AlTlCs₂Cl₆ (No. 225)
functional: HSE
isotropic Poisson ratio (VRH): 0.329
longitudinal sound speed in the polycrystalline material: 2.851 km s⁻¹
v_t (polycrystal): 1.441 km s⁻¹
Debye temperature Θ_D from the average sound velocity: 151.6 K

Ba2GaSbO6 (Fm-3m)
functional: GGA-PBEsol
isotropic Poisson ratio (VRH): 0.258
longitudinal sound speed in the polycrystalline material: 6.160 km s⁻¹
v_t (polycrystal): 3.517 km s⁻¹
Debye temperature Θ_D from the average sound velocity: 494.9 K

FeTa₃ (No. 223)
functional: r²SCAN
isotropic Poisson ratio (VRH): 0.316
longitudinal sound speed in the polycrystalline material: 4.805 km s⁻¹
v_t (polycrystal): 2.490 km s⁻¹
Debye temperature Θ_D from the average sound velocity: 328.5 K

AgCu₇ (No. 225)
functional: LDA+SOC
isotropic Poisson ratio (VRH): 0.345
longitudinal sound speed in the polycrystalline material: 5.144 km s⁻¹
v_t (polycrystal): 2.500 km s⁻¹
Debye temperature Θ_D from the average sound velocity: 369.5 K

Ne (Fm-3m), at 4 GPa
functional: LDA
isotropic Poisson ratio (VRH): 0.344

CSe₂ (No. 136)
functional: r2SCAN+D3(BJ)
remark: doubtful: two programs disagree under rVV10
isotropic Poisson ratio (VRH): 0.327

RuPd3 (Pm-3m)
functional: LDA
isotropic Poisson ratio (VRH): 0.323
longitudinal sound speed in the polycrystalline material: 5.620 km s⁻¹
v_t (polycrystal): 2.875 km s⁻¹
Debye temperature Θ_D from the average sound velocity: 399.2 K

Ta₂BaKO₆ (No. 225)
functional: GGA-PBEsol
isotropic Poisson ratio (VRH): 0.260
longitudinal sound speed in the polycrystalline material: 6.646 km s⁻¹
v_t (polycrystal): 3.785 km s⁻¹
Debye temperature Θ_D from the average sound velocity: 531.1 K

PdCs₂F₆ (No. 225), with the lattice vectors of Fr₂PdF₆
functional: GGA-PBEsol
isotropic Poisson ratio (VRH): 0.283
longitudinal sound speed in the polycrystalline material: 2.213 km s⁻¹
v_t (polycrystal): 1.217 km s⁻¹
Debye temperature Θ_D from the average sound velocity: 146.2 K

HgPtVLi (No. 216), with the lattice vectors of LiVPtZn
functional: r²SCAN
isotropic Poisson ratio (VRH): 0.415

Cu₄RhTa (No. 216)
functional: optB88-vdW
isotropic Poisson ratio (VRH): 0.321
longitudinal sound speed in the polycrystalline material: 5.249 km s⁻¹
v_t (polycrystal): 2.697 km s⁻¹
Debye temperature Θ_D from the average sound velocity: 383.7 K

InLiCs₂Cl₆ (No. 225)
functional: HSE
isotropic Poisson ratio (VRH): 0.300
longitudinal sound speed in the polycrystalline material: 3.123 km s⁻¹
v_t (polycrystal): 1.671 km s⁻¹
Debye temperature Θ_D from the average sound velocity: 182.8 K

PbSr₃O₄ (No. 221), with the lattice vectors of Sr₃CaO₄
functional: r²SCAN
isotropic Poisson ratio (VRH): 0.285
longitudinal sound speed in the polycrystalline material: 5.453 km s⁻¹
v_t (polycrystal): 2.991 km s⁻¹
Debye temperature Θ_D from the average sound velocity: 390.0 K

NbO2 (Fm-3m)
functional: r²SCAN
isotropic Poisson ratio (VRH): 0.384
longitudinal sound speed in the polycrystalline material: 7.523 km s⁻¹
v_t (polycrystal): 3.262 km s⁻¹
Debye temperature Θ_D from the average sound velocity: 505.3 K
observed: NbO2 (low-temperature phase (distorted rutile), I41/a): Debye temperature = 596 K (from elastic constants); NbO2 (tetragonal, I41/a): Poisson's ratio = 0.318 (298 K, Hill average from single-crystal constants, ultrasonic pulse), longitudinal speed of sound = 7.832 km/s (296 K, Hill average from single-crystal constants, ultrasonic pulse), transverse speed of sound = 4.041 km/s (296 K, Hill average from single-crystal constants, ultrasonic pulse)

HfK₂PoO₆ (No. 225)
functional: GGA-PBEsol
isotropic Poisson ratio (VRH): 0.223
longitudinal sound speed in the polycrystalline material: 6.420 km s⁻¹
v_t (polycrystal): 3.832 km s⁻¹
Debye temperature Θ_D from the average sound velocity: 527.2 K

SrTlO3 (Pm-3m), on the lattice of BaTlO3
functional: GGA-PBEsol
isotropic Poisson ratio (VRH): 0.292
longitudinal sound speed in the polycrystalline material: 4.438 km s⁻¹
v_t (polycrystal): 2.407 km s⁻¹
Debye temperature Θ_D from the average sound velocity: 319.9 K

Fe₄MoV₅ (No. 123)
functional: rVV10
isotropic Poisson ratio (VRH): 0.342
longitudinal sound speed in the polycrystalline material: 6.360 km s⁻¹
v_t (polycrystal): 3.119 km s⁻¹
Debye temperature Θ_D from the average sound velocity: 447.8 K

B₄SbAs₃ (No. 215)
functional: r²SCAN
isotropic Poisson ratio (VRH): 0.145
Vickers hardness H_V from an empirical formula: 18.19 GPa
longitudinal sound speed in the polycrystalline material: 7.282 km s⁻¹
v_t (polycrystal): 4.693 km s⁻¹
Debye temperature Θ_D from the average sound velocity: 624.9 K

ZnMo₃ (No. 223)
functional: r²SCAN
isotropic Poisson ratio (VRH): 0.302
longitudinal sound speed in the polycrystalline material: 6.256 km s⁻¹
v_t (polycrystal): 3.330 km s⁻¹
Debye temperature Θ_D from the average sound velocity: 449.5 K

GaHf₄S₈ (No. 216), with the lattice vectors of Ti₄GaS₈
functional: GGA-PBEsol
isotropic Poisson ratio (VRH): 0.376
longitudinal sound speed in the polycrystalline material: 4.693 km s⁻¹
v_t (polycrystal): 2.089 km s⁻¹
Debye temperature Θ_D from the average sound velocity: 266.2 K

NaTlGeF6 (F-43m)
functional: GGA-PBEsol
isotropic Poisson ratio (VRH): 0.316
longitudinal sound speed in the polycrystalline material: 3.413 km s⁻¹
v_t (polycrystal): 1.770 km s⁻¹
Debye temperature Θ_D from the average sound velocity: 235.3 K

In₃Ba (No. 221)
functional: GGA-PBEsol
isotropic Poisson ratio (VRH): 0.238
longitudinal sound speed in the polycrystalline material: 3.164 km s⁻¹
v_t (polycrystal): 1.856 km s⁻¹
Debye temperature Θ_D from the average sound velocity: 198.0 K

Hf4GaSe8 (F-43m)
functional: GGA-PBEsol
isotropic Poisson ratio (VRH): 0.307
longitudinal sound speed in the polycrystalline material: 3.462 km s⁻¹
v_t (polycrystal): 1.827 km s⁻¹
Debye temperature Θ_D from the average sound velocity: 213.0 K

PbPtTi (No. 216)
functional: vdW-DF3-opt2
isotropic Poisson ratio (VRH): 0.350
longitudinal sound speed in the polycrystalline material: 3.961 km s⁻¹
v_t (polycrystal): 1.902 km s⁻¹
Debye temperature Θ_D from the average sound velocity: 231.8 K

pyrite-type IrS₂
functional: HSE
isotropic Poisson ratio (VRH): 0.281
longitudinal sound speed in the polycrystalline material: 5.907 km s⁻¹
v_t (polycrystal): 3.259 km s⁻¹
Debye temperature Θ_D from the average sound velocity: 436.0 K

Mn₃Si (No. 223)
functional: HISS
remark: doubtful
isotropic Poisson ratio (VRH): 0.179
longitudinal sound speed in the polycrystalline material: 5.548 km s⁻¹
v_t (polycrystal): 3.468 km s⁻¹
Debye temperature Θ_D from the average sound velocity: 451.2 K

Ta₂Mg₂O₇ (No. 227)
functional: r²SCAN
isotropic Poisson ratio (VRH): 0.241
longitudinal sound speed in the polycrystalline material: 6.540 km s⁻¹
v_t (polycrystal): 3.822 km s⁻¹
Debye temperature Θ_D from the average sound velocity: 550.8 K

Rb2PdH6 (Fm-3m)
functional: LDA+SOC
isotropic Poisson ratio (VRH): 0.313
longitudinal sound speed in the polycrystalline material: 2.935 km s⁻¹
v_t (polycrystal): 1.531 km s⁻¹
Debye temperature Θ_D from the average sound velocity: 203.6 K

CrTlCs₂F₆ (No. 225)
functional: LDA+U
isotropic Poisson ratio (VRH): 0.343
longitudinal sound speed in the polycrystalline material: 3.583 km s⁻¹
v_t (polycrystal): 1.751 km s⁻¹
Debye temperature Θ_D from the average sound velocity: 224.2 K

TaZrPb₂O₆ (No. 225)
functional: HSE
isotropic Poisson ratio (VRH): 0.422
longitudinal sound speed in the polycrystalline material: 4.925 km s⁻¹
v_t (polycrystal): 1.809 km s⁻¹
Debye temperature Θ_D from the average sound velocity: 255.0 K

RhIn2 (Fm-3m)
functional: r²SCAN
isotropic Poisson ratio (VRH): 0.365
longitudinal sound speed in the polycrystalline material: 4.125 km s⁻¹
v_t (polycrystal): 1.902 km s⁻¹
Debye temperature Θ_D from the average sound velocity: 231.0 K

CuPt₄Ti (No. 216)
functional: GGA-PBEsol
remark: doubtful
isotropic Poisson ratio (VRH): 0.325
longitudinal sound speed in the polycrystalline material: 4.671 km s⁻¹